compound, symmetry, system, theory, ΔE vs. the undeformed cell [meV atom⁻¹], average in-plane stress (σ_xx + σ_yy)/2 (tensile > 0) [GPa]
TiAl2, I41/amd, -0.8% biaxial strain in the (100) plane, EAM (force field), 1.220, -1.508